crystal & symmetry & method & interband imaginary permittivity ε″ at 3 eV & interband imaginary permittivity ε″ at 5 eV \\
\hline
tetragonal Cu$_3$Au$_{12}$Al & #123 & r2SCAN & 9.6 & 4.9 \\